Simulation summary

According to HSE06, the N_O defect near the Al2O3-on-Al0.25Ga0.75N(0001) interface (0.7 Å from interface 1 into the amorphous Al2O3 layer, Ga-polar Al0.25Ga0.75N(0001) in contact with a-Al2O3, site with 2 Al, 1 Ga nearest neighbours) (remark: one site in one model; this method missed its lab check) has a +1/0 trap level above the Al0.25Ga0.75N valence band edge of 1.34 eV, an E_CBM(Al0.25Ga0.75N) − ε(+1/0) of 2.38 eV, an E(+1/0) − EV, with EV of amorphous Al2O3 of 1.62 eV, an E_CBM(a-Al2O3) − ε(+1/0) of 3.81 eV, a 0/-1 trap level above the Al0.25Ga0.75N valence band edge of 2.44 eV and an E_CBM(Al0.25Ga0.75N) − ε(0/-1) of 1.27 eV.